First-principles data

iPrOH adsorbed on Si(100)-(2×1), with one F on each dimer atom, coverage 0.85 per nm², intact by r2SCAN+rVV10 -> closest nonbonded contact between adsorbate O and surface Si 3.05 angstrom, largest-magnitude change in C-O bond length on adsorption (signed) 0.023 angstrom